Computed values

Q: What does r²SCAN+rVV10 give for a neutral B-on-N antisite in Ti2BN in Cmcm (32-atom cell, from the pure elements)?
A: The formation enthalpy is 2.84 eV.

Task: estimate the PET-OMat-S (machine-learned potential) result for a neutral V(Se) center in trigonal CrNaSe2 in P-3m1 (36-atom cell, from the pure elements).
Answer: formation enthalpy 2.59 eV

Task: estimate the SG4 result for a neutral V(Te) center (next to 2 In) in monoclinic Ga2In2STe5 in Cm (30-atom cell, from the pure elements) (remark: doubtful: it includes the strain energy of another functional's geometry).
Answer: formation enthalpy 0.80 eV

Task: estimate the rev-vdW-DF2 result for a neutral Au vacancy in BaScAuS3 in P21/m (48-atom cell, from the pure elements) (remark: doubtful: it includes the strain energy of another functional's geometry).
Answer: formation enthalpy -0.25 eV

Task: estimate the SCAN+rVV10 result for a neutral V(Pd) center in orthorhombic Al3Pd in Pnma (32-atom cell, Pd-rich) (remark: doubtful: it includes the strain energy of another functional's geometry).
Answer: formation enthalpy 3.18 eV

Task: estimate the r²SCAN result for a neutral Te(i) center in triclinic InMnAgTe3 in P1 (36-atom cell, from the pure elements).
Answer: formation enthalpy 1.53 eV

Task: estimate the HSE06 result for a neutral Mn vacancy (14-fold site) in Mn4C in Pm-3m (40-atom cell, C-rich) (remark: doubtful: it includes the strain energy of another functional's geometry).
Answer: formation enthalpy 1.24 eV

Q: What does MACE-MPA-0 (machine-learned potential) give for a neutral V(N) center in tetragonal ZnMnLa2N in P4/mmm (30-atom cell, from the pure elements)?
A: The formation enthalpy is 3.15 eV.